Computed values

harmonic transition-state theory on RPBE//rev-vdW-DF2 gives CH3NH(a) → CH3N(a) + H(a) on the Ru(10-15) facet a log10 of the forward rate coefficient in s⁻¹ at 200 °C of 3.5, a log10 of the forward rate coefficient in s⁻¹ at 300 °C of 5.2, a log10 of the forward rate coefficient in s⁻¹ at 400 °C of 6.5 and a log10 of the reverse reaction rate per site in s⁻¹ at unit coverages and 300 °C of 3.1.
harmonic transition-state theory on RPBE//rev-vdW-DF2 gives the decomposition step of surface-bound cyclic CH2CH2CH2CH2CH2CH2 to cyclic CH2CH2CH2CH2CH2CH plus adsorbed H on Ni(111) (remark: the reactant is unbound in this method, so this means little) a log10 of the forward rate coefficient in s⁻¹ at 200 °C of 2.4, a log10 of the forward rate coefficient in s⁻¹ at 300 °C of 4.2 and a log10 of the forward rate coefficient in s⁻¹ at 400 °C of 5.4.
harmonic transition-state theory on RPBE//rev-vdW-DF2 predicts that the reaction Cu(iPr-amd)* → Cu* + iPr-amd* on Cu(111) (iPr-amd: N,N'-diisopropylacetamidinate) has a log10 of the forward rate coefficient in s⁻¹ at 200 °C of 4.5, a log10 of the forward rate coefficient in s⁻¹ at 300 °C of 5.8, a log10 of the forward rate coefficient in s⁻¹ at 400 °C of 6.8, a log10 of the reverse reaction rate per site in s⁻¹ at unit coverages and 300 °C of 8.8 and a reactive sticking coefficient at 300 °C (log10) of -3.9.
harmonic transition-state theory on r²SCAN+rVV10//rev-vdW-DF2 gives the reaction MoO(Cp)* → Mo(Cp)* + O* on Mo(321) (remark: the same calculation in rev-vdW-DF2 missed its lab check on barriers) a log10 of the forward rate coefficient in s⁻¹ at 200 °C of 8.4, a log10 of the forward rate coefficient in s⁻¹ at 300 °C of 9.2, a log10 of the forward rate coefficient in s⁻¹ at 400 °C of 9.7 and a log10 of the reverse reaction rate per site in s⁻¹ at unit coverages and 300 °C of 8.7.